First-principles data

We ran PET-OMat-S+D3(BJ) (machine-learned potential) on Be2Cd2HgTe5 (R3m) and found that its ΔHf is -0.19 eV atom⁻¹. When Zn3PI3 (Pm) is calculated with r²SCAN, the computed Eg^dir is 2.502 eV. We ran GGA-PBEsol on tetragonal WPtAg (P4/nmm, No. 129) (+1.2% biaxial strain in the (001) plane) (remark: without LO-TO splitting) and found that its highest optical phonon frequency at Γ is 217 1/cm. When monoclinic CdZn₅SSe₅ (Pm, No. 6) (on the lattice of MgZn5SSe5) is calculated with GGA-PBEsol, the frequency of the lowest Γ-point optical mode (negative values denote imaginary frequencies) is 37.31 1/cm. We ran HISS on tetragonal ZnRh₂NiC (P4/mmm, No. 123) and found that its bulk modulus K is 247 GPa. When orthorhombic WRuIrCo (Pmmm, No. 47) is calculated with GGA-PBEsol (remark: without LO-TO splitting), the highest optical phonon frequency at Γ is 219 1/cm. When Li2Nb2Se3Te (P3m1) is calculated with GGA-PBEsol, the electron effective mass m* is 0.49 m0. When monoclinic ordered Hf₀.₇₅Ti₀.₂₅O₂ (C2/m, No. 12) is calculated with SevenNet-0 (machine-learned potential), the volume per atom is 12.2 A^3/atom. When tetragonal WRu₅Si₄ (P4/mmm, No. 123) is calculated with r²SCAN, the ΔHf is -0.55 eV atom⁻¹. When trigonal PtAl₃ (P3̄m1, No. 164) is calculated with r²SCAN, the volume per atom is 15.6 A^3/atom. We ran rVV10 on HfPtS3Se (Cm) (remark: doubtful: the gap is so narrow that the bands may be inverted) and found that its harmonic average of the effective mass of holes over crystal directions is 0.504 m0. We ran MACE-MPA-0 (machine-learned potential) on monoclinic Ta₃Mo₂WB₆ (C2, No. 5) and found that its frequency of the lowest Γ-point optical mode (negative values denote imaginary frequencies) is 131.0 1/cm.